DFT results

Task: estimate the CCSD(T)//ωB97X-D3(BJ) result for cleavage of the AlBr–Cl bond in gas-phase AlClBr (remark: not checked against measurements).
Answer: bond dissociation energy at 0 K 2.98 eV

Q: What does B3LYP-D4/C-PCM give for the third intermediate in the aqueous cleavage of the Si-O bond of Si(OH)3-OGa(OH)2(H2O) (a cluster model of a silicate of Ga) by HF with H3O⁺ (3 further explicit waters, etchant at 1 mol/L, its parts already together, associative path; at this point: adduct)?
A: The Si-O distance (bond to the leaving group) is 1.804 Å, the Si-F distance (new bond) is 1.695 Å and the angle between the new bond and the bond to the leaving group is 175 degrees.

Task: estimate the DFT-HSE06 result for a N–Ga defect pair (NO–GaSi) in low quartz (SiO2) (charge 0, spin 1, about C1 symmetry, nucleus: Si with 3 O at 1.59 Å and 1 N at 1.77 Å, 1.77 Å from the atom with the most spin) (remark: the isotropic part lacks core polarization).
Answer: isotropic ²⁹Si hyperfine coupling a 26.6 MHz and axial ²⁹Si hyperfine coupling b (A∥ = a + 2b) -0.82 MHz

Q: What does transition-state theory on rev-vdW-DF2//r²SCAN+rVV10 give for the reaction N-H* + SiH2Cl2 → N-SiH2Cl* + HCl (first ligand exchange) on AlN(10-10) with Al-NH2 and N-H surface groups, one on each top Al and N atom (in-plane supercell area 0.93 nm²) (remark: r2SCAN+rVV10 missed its lab check on barriers; a barrierless path may exist; a higher saddle may lie on the way; the saddle may be that of another motion)?
A: The log10 of the rate of crossing the barrier in s⁻¹ (from the gas at 1 Torr, per free site, 100 °C) is -5.3, the log10 of the rate of crossing the barrier in s⁻¹ (from the gas at 1 Torr, per free site, 200 °C) is -4.0, the log10 of the rate of crossing the barrier in s⁻¹ (from the gas at 1 Torr, per free site, 300 °C) is -3.1, the log10 of the rate of crossing the barrier in s⁻¹ (from the gas at 1 Torr, per free site, 400 °C) is -2.5, the log10 of the rate constant of crossing the barrier in s⁻¹ (from the adsorbed state, 100 °C) is -2.3 and the log10 of the rate constant of crossing the barrier in s⁻¹ (from the adsorbed state, 200 °C) is 1.1.

Task: estimate the DFT-r2SCAN result for a Ga atom (bonded to 4 O; 3.46 Å from the defect) at an O vacancy holding one H (charge +1; as H on metal; the missing O was bonded to 1 Ga and 2 Zn; nearest metals Zn at 1.8 Å, Zn at 2.6 Å, Ga at 3.5 Å, Zn at 3.6 Å and Zn at 3.6 Å) in a-InGaZnO4 (remark: such values missed their lab check; a learned potential made the glass; includes a lasting rearrangement of the glass).
Answer: quadrupole coupling C_Q of ⁷¹Ga 8.0 MHz and field-gradient asymmetry η 0.27

Q: What does DD-PBE0 give for amorphous Ga_1Zn_5O_x (remark: a learned potential made the glass)?
A: The electronic dielectric constant is 3.47.

Q: What does r²SCAN+rVV10 give for the reaction N-H* + SiH3(NSi2H6) → N-SiH3* + disilazane on a-Si3N4 with an areal density of 4.3 per nm² for NH2 and 4.3 per nm² for NH (in-plane cell area 1.16 nm²) (remark: one patch of a glass that a learned potential made; the slab has a lower form)?
A: The Bader charge of the reacting H atom at the transition state is 0.50 e and the Bader charge of the reacting Si atom at the transition state is 2.88 e.

Q: What does HSE06 on r²SCAN geometries give for a Ga atom (bonded to 4 O at 1.84 to 1.93 Å) in amorphous In-Ga-Zn oxide (In:Ga:Zn = 2:1:1) (defect-free, quenched sample 6) (remark: such values missed their lab check; a learned potential made the glass)?
A: The quadrupole coupling C_Q of ⁷¹Ga is 22.0 MHz.